Task: estimate the r²SCAN+D3(BJ)-ATM result for a (11-20)-oriented surface of VZr2C (P6_3/mmc, #194) (6.4 Å film) (remark: doubtful).
Answer: work function 3.16 eV